DFT-LDA run on Sr₃AsClBr₂ (P4/mmm, tetragonal) finished: electron effective mass = 0.39 m_e
DFT (PBEsol) run on AgAuZnSiTe₄ (I4̄, tetragonal) finished: compression modulus = 53 GPa